Al-doped InGaZnO4 (R3m, 25% of Zn sites substituted, 3.1×10²¹ cm⁻³), crystal with separate Ga and Zn layers, neutral dopants in a periodic supercell, undoped r2SCAN lattice parameters, without SOC by HSE06 on r²SCAN geometries (remark: not checked against measurements) -> height of the Fermi level above the conduction band bottom 2.081 eV
interstitial F at the (112)[1-10] symmetric tilt grain boundary in C11b MoSi2, areal solute density 1.22 atoms/nm² by DFT-PBEsol (remark: not checked against measurements) -> ΔE_seg, most stable site, referenced to the like site in bulk MoSi2 (negative for binding) -3.38 eV
acid hydrolysis of the Si–N bond in the silicon nitride cluster model Si(OH)3-NH2 by H3O⁺ in aqueous solution, associative attack at 1 molar etchant, with 3 more water molecules included explicitly by DLPNO-CCSD(T)/CBS//B3LYP-D4 plus ωB97M-V/SMD solvation (remark: this method missed its lab check; in ωB97M-V/SMD it lies below a neighboring minimum, so is no barrier from that side) -> G_rel of the 2nd TS (H transfer, 25 °C, reference: reactants at infinite separation) -0.5 kJ/mol
amorphous indium gallium zinc oxide with an atomic ratio of In:Ga:Zn = 1:3:6, H atom (neighbours Ga at 1.62 Å (which has 3 O), Zn at 1.84 Å (3 O); nearest O at 2.66 and 2.80 Å) at an O vacancy holding two H (charge 0; as two H on metals; the missing O was bonded to 1 Ga and 3 Zn; nearest metals Ga at 1.9 Å, Zn at 2.0 Å, Zn at 2.0 Å, Zn at 2.3 Å and Ga at 3.4 Å) by LAK on r²SCAN geometries (remark: such values missed their lab check, which had only other elements; a learned potential made the glass) -> C_Q (e²qQ/h) of ²H 0.076 MHz, asymmetry ηQ of the quadrupole coupling tensor 0.22
ordered Hf0.5Zr0.5O2 (Pc), C_O-H_i, polar orthorhombic phase, Hf and Zr in alternate (001) planes, charge +1, at a 3-fold site of O, C1 symmetry, local vibrational mode: the 3rd highest of 4, a bend or wag of H across its bond to C by HSE06 at r²SCAN's lattice (remark: the structure may be metastable in r2SCAN) -> mode frequency (harmonic) 895 cm^-1
Cl-adsorbed AlN(10-10) (θ = 8.6 Cl/nm², initially adsorbate-free surface), removal of one surface atom as AlCl3(g), 0.93 nm² surface cell by HSE06//r²SCAN+rVV10 (remark: not checked against measurements; a rebuilt layer, which a real surface needn't reach; an upper bound) -> energy required for removal at the least strongly held site found, any ligands being taken from the surface 0.27 eV
zirconium trialuminide (ZrAl3) (I4/mmm), (1 0 1) slab, outer planes as cut: Zr/Al/Zr/Al at depths of 0.0/0.5/0.9/1.4 Å, axes: 4.0 × 4.0 × 17.3 Å by optB88-vdW//rev-vdW-DF2 (remark: not checked against measurements) -> workfunction 3.59 eV [observed: ZrAl3 (phase not stated): work function 3.31 eV (1400 K, approximate)]
ligand detachment step [Al(N(CH3)2)(Me-amd)]_ad → [Al(N(CH3)2)]_ad + [Me-amd]_ad on the Al/Co-terminated CoAl(110) slab, Me-amd: N,N'-dimethylacetamidinate by optB88-vdW//rev-vdW-DF2 (remark: the same calculation in rev-vdW-DF2 missed its lab check) -> activation energy from the adsorbed reactant 0.70 eV
a shorted capacitor of polar (Pca21) Hf0.5Zr0.5O2 (001) between Mo(110) electrodes, 8 cation planes thick, ordered alloy, bcc Mo strained to fit the film, abrupt single-domain model, polarization counted from cubic fluorite, with 1/2 F added for each outermost cation at its top interface, polarized away from the top interface, at the interface that the polarization points away from by r²SCAN+rVV10 (remark: not checked against measurements) -> interfacial separation (outermost film cations to first electrode plane) 3.11 angstrom, Δz_buckling (first electrode layer) 0.39 angstrom, areal Bader charge density of the nearer half of the electrode 4.96 e/nm², average Bader charge per F atom in the film's outermost F layer -0.80 e, average Bader charge per O atom in the film's outermost O layer -1.23 e, maximum vertical offset Δz of the film's F from its outermost cations (positive toward the electrode) 1.19 angstrom
Cl_O defect in a-In-Ga-Zn-O with a cation ratio of In:Ga:Zn = 2:1:2, O site, pre-defect bonds 2.03/2.08 Å to Zn and 2.11/2.25 Å to In, EF = EC, vs. ½Cl2 and ½O2 by DD-PBE0 (remark: a learned potential made the glass; not checked against measurements; one site in one model; includes a lasting rearrangement of the glass) -> formation energy at charge +1 0.62 eV, formation energy at charge -1 1.66 eV
gaseous RhCp(PMe3), name: (cyclopentadienyl)(trimethylphosphine)rhodium by ωB97M-V//ωB97X-D3(BJ) (remark: not checked against measurements; a ground state's spin is unsure) -> first vertical ionization energy 5.98 eV, adiabatic ionization energy 5.67 eV, vertical electron affinity (VEA) 0.38 eV, adiabatic electron affinity EA_ad 0.70 eV
Ga-doped anatase TiO2 with 1 Ga on the Ti sublattice and 1 Li at interstitial sites per 16 f.u., space group C2, fully optimized lattice, most stable atomic arrangement found, axes referred to ideal anatase with a ≤ b by r²SCAN+rVV10 (remark: not checked against measurements; includes local shifts around the defects) -> mean Ti polar displacement ⟨ua⟩ 0.003 angstrom, average polar displacement of Ti along b 0.003 angstrom, mean polar displacement Δ_Ti along c 0.000 angstrom, ionic dipole moment per unit volume from formal charges 0.4 μC/cm²